DFT results

LDA predicts that MgCdRh8Zn4Ge2 in No. 139 (remark: doubtful: it includes the strain energy of another functional's geometry) has an energy of mixing ΔE_mix (reference states: MgRh4Zn2Ge and CdRh4Zn2Ge, both in space group P4/mmm) of 1.275 meV atom⁻¹.